Simulation summary

A neutral arsenic-on-indium antisite defect (AsIn) (site 3 of 5) in AlAsIn₅N₅ (P3m1) (supercell size: 36 atoms) was studied in r2SCAN+D3(BJ)-ATM, where its calculated electronic gap between occupied and empty levels equals 0.000 eV. A bismuth dopant on a molybdenum site (BiMo) (site 2 of 5) in Mo₅N₈Ta₂W (P3m1) (5% Bi-doped) was studied in r2SCAN+rVV10, where its D(E) averaged from about 0.4 eV below to about 0.4 eV above EF equals 0.373 states/eV per atom. Y5Ga2Ge2 (Cm) was studied in N12 (remark: doubtful: it includes the strain energy of another functional's geometry), where its energy relative to the composition-weighted average of Y₅Ga₄ and Y₅Ge₄ in their C2/m forms equals -22.19 meV atom⁻¹. Within HISS, MoO₉TiW (P4mm) is found to have a calculated electronic band gap of 0.0 eV. Within r2SCAN+SOC, a neutral Sn-on-Ge antisite (site 1 of 2) in Y8Ge5Sn (I-4) (28-atom cell, from the pure elements) (remark: doubtful: it includes the strain energy of another functional's geometry) is found to have a formation enthalpy of 0.5 eV. Within r2SCANh, RbS₂Tb (R3̄m) is found to have a largest atomic spin magnetic moment of 5.850 μB. Within GGA-PBEsol, the (112̄0) facet of Ge₂Mg₄PdPt (P6̄m2) (10.9 Å thick layer) is found to have a surface energy per unit area of 1.0 J/m^2. Within PBEsol+D3(BJ), Br₂CsI (R3̄m) (remark: doubtful) is found to have a directional harmonic mean hole mass ⟨1/mh*⟩⁻¹ of 1.419 mₑ. A sodium dopant on an aluminum site (NaAl) in khatyrkite (Al₂Cu) (6.25% Na-doped) was studied in r²SCAN, where its lattice constant a equals 6.007 Å, its length of lattice vector c equals 4.916 Å, its average of the 15 shortest interatomic distances from the doping site equals 3.016 Å and its per-atom volume change ΔV/V0 equals 2.681 %. A manganese dopant on a nickel site (MnNi) in 2H-BaNiO₃ (1 out of 12) was studied in r²SCAN, where its net spin magnetic moment per cell equals 3 μB and its largest atomic spin magnetic moment equals 2.559 μB. A neutral cobalt-on-vanadium antisite defect (Co_V) in Co₆GeV (P4/mmm) (32-atom simulation cell, with respect to the elemental phases) was studied in r²SCAN (remark: doubtful), where its formation enthalpy equals 0.2 eV. Within r²SCAN, the (100) surface of Zr4TiIn3 (I4/mmm) (6.5 Å film) is found to have a D(E) averaged from about 0.2 eV below to about 0.2 eV above EF of 1.263 states/eV per atom.